Q: What does TASK on r²SCAN geometries give for Ge (Fd-3m) with Ga on 3.12% of the Ge sites (1.4×10²¹ cm⁻³) (periodic array of neutral dopants, at the undoped r2SCAN lattice, no spin-orbit coupling, conduction band edge taken at L) (remark: not checked against measurements)?
A: The Fermi level below the valence band edge (undoped host with as many holes in jellium) is 0.540 eV.